Task: estimate the r2SCAN+SOC result for a substitutional Fe impurity at the Ni site (FeNi) (next to 3 Al, 1 Cu, 4 Hf and 3 Ni) in intermetallic Hf2Ni3CuAl2 (space group P3m1) (8.33% Fe substitution).
Answer: DOS near E_F (about ±0.4 eV) 0.514 states/eV per atom

Q: What does rVV10 give for a neutral V vacancy in VS (space group P-6m2) (36-atom cell)?
A: The DOS near E_F (about ±0.4 eV) is 0.700 states/eV per atom.

Task: estimate the GAM result for intermetallic LaPt4Zn6 (space group P-6m2).
Answer: DOS near E_F (about ±0.4 eV) 0.394 states/eV per atom

Q: What does HSE06 give for a substitutional Cd impurity at the In site (CdIn) (next to 4 Sb) in In3NSb2 (space group I-4m2) (1 out of 15)?
A: The DOS near E_F (about ±0.4 eV) is 0.200 states/eV per atom.

Q: What does WC give for a neutral H interstitial (H_i) in intermetallic CaSc2Pd2 (space group P4/mbm) (calculated in a cell of 30 atoms)?
A: The DOS near E_F (about ±0.4 eV) is 0.817 states/eV per atom.

Task: estimate the r2SCAN-L result for Ti substituting for Ta (next to 2 Ir and 6 W) in Ta4W3Ir (space group Pmmm) (1 in 16).
Answer: DOS near E_F (about ±0.4 eV) 0.542 states/eV per atom

Q: What does HSE06 give for a neutral missing Ge atom (VGe) in lanthanum zinc rhodium germanide LaZnRhGe2 (space group I-4m2) (calculated in a cell of 25 atoms)?
A: The DOS near E_F (about ±0.4 eV) is 0.436 states/eV per atom.

Task: estimate the HSE06 result for a substitutional W impurity at the Si site (WSi) in tantalum silicide TaSi2 (space group P3112) (1 out of 18).
Answer: DOS near E_F (about ±0.4 eV) 0.266 states/eV per atom

Q: What does LDA give for Bi substituting for Ge (site 6 of 6) in SnSi6CGe6 (space group Cm) (1 in 18)?
A: The DOS near E_F (about ±0.4 eV) is 0.096 states/eV per atom.

Task: estimate the optPBE-vdW result for Au2In (space group I4/mmm).
Answer: DOS near E_F (about ±0.4 eV) 0.325 states/eV per atom

Task: estimate the r2SCAN+SOC result for intermetallic VW5Mo6 (space group Immm).
Answer: DOS near E_F (about ±0.4 eV) 0.450 states/eV per atom

Q: What does TPSS give for intermetallic WAl5 (space group P6322)?
A: The DOS near E_F (about ±0.4 eV) is 0.195 states/eV per atom.

Task: estimate the r²SCAN result for Ta substituting for Sc in LaSc2Ga2 (space group I4/mmm) (1 in 10).
Answer: DOS near E_F (about ±0.4 eV) 0.888 states/eV per atom

Task: estimate the r²SCAN result for P substituting for C in Ta4GaAlC2 (space group P-6m2) (1 in 8).
Answer: DOS near E_F (about ±0.4 eV) 0.356 states/eV per atom

Q: What does r2SCAN+SOC give for a neutral missing Mg atom (VMg) in intermetallic MgPt6Sn (space group P4/mmm) (calculated in a cell of 32 atoms)?
A: The DOS near E_F (about ±0.4 eV) is 0.666 states/eV per atom.

Q: What does LDA give for a neutral Ar interstitial (Ar_i) in strontium iridium cobalt silicide Sr2IrCoSi2 (space group P-4m2) (calculated in a cell of 24 atoms)?
A: The DOS near E_F (about ±0.4 eV) is 0.540 states/eV per atom.